Computed values

Se4 Si1 Y5 (I4/m), (100) surface plane, film thickness 9.0 Å
functional: HSE06
density of states within about 0.2 eV of the Fermi level: 0.376 states/eV per atom

C1 Co1 Fe1 Ge2 La2 (Cm)
functional: PBEsol
energy of formation: -0.62 eV per atom

Hf2ZrTiSe8 (C2/m), sheet, 2 layers
functional: HLE17
ionization potential: 7.03 eV

O6 Sr2 Ta1 Ti1 (Fm3̄m), neutral v_Sr, 30-site supercell, all Δμ = 0 relative to the elemental phases
functional: HSE06
remark: doubtful: it includes the strain energy of another functional's geometry
defect formation energy: 2.20 eV

As1 S1 Sc2 (R3̄m), (112̄0) surface plane, film thickness 7.5 Å
functional: r2SCAN+D3(BJ)-ATM
density of states within about 0.2 eV of the Fermi level: 0.548 states/eV per atom

Ge1 Ta1 W1 (P31m), Hf_Ta, substituted fraction x = 1/9
functional: optPBE-vdW
density of states within about 0.4 eV of the Fermi level: 0.469 states/eV per atom

KLi2Sb (Pmmn), (100) surface, 14.2 Å film
functional: HISS+SOC
calculated band gap: 1.72 eV

Ta2NbWS8 (P-6m2), neutral Nb-on-Ta antisite, 36-atom cell
functional: LDA
density of states within about 0.4 eV of the Fermi level: 0.512 states/eV per atom

Ir2 O6 Y1 (P3̄1m), (112̄0) surface plane, film thickness 7.8 Å
functional: PBEsol
remark: not the ground state; doubtful: the cells may differ in a second way, such as a distortion that only some of them made, so their differences needn't come from the stated change
calculated band gap: 0.00 eV

Co5 Ti1 (Cmmm), (100) surface plane, film thickness 7.0 Å
functional: r2SCAN
remark: doubtful
density of states within about 0.2 eV of the Fermi level: 0.767 states/eV per atom
spin polarisation near the Fermi level: -40.83 %
largest spin moment on one atom: 1.947 μB

Nb2 Ta2 Ti1 (C2/m), (100) surface plane, film thickness 20.0 Å
functional: SG4
density of states within about 0.2 eV of the Fermi level: 1.450 states/eV per atom

Bi1 La1 Y1 (P4/nmm), (100) surface plane, film thickness 11.5 Å
functional: r2SCAN
density of states within about 0.2 eV of the Fermi level: 1.169 states/eV per atom